Calculated properties

1. interstitial H in amorphous InGaZnO4 of low density (4.75 g/cm³), 168-atom sample no. 5: DD-PBE0 + transition-state theory with r2SCAN prefactors (remark: a learned potential made the glass; the activation energy is too high, to judge by measurements) log10 of the defect's diffusivity in cm²/s (at 100 °C, Fermi level at the conduction band minimum, with trapping at charge -1) -29.1, log10 of the defect's diffusivity in cm²/s (at 200 °C, Fermi level at the conduction band minimum, with trapping at charge -1) -23.2, log10 of the defect's diffusivity in cm²/s (at 300 °C, Fermi level at the conduction band minimum, with trapping at charge -1) -19.3, log10 of the defect's diffusivity in cm²/s (at 400 °C, Fermi level at the conduction band minimum, with trapping at charge -1) -16.6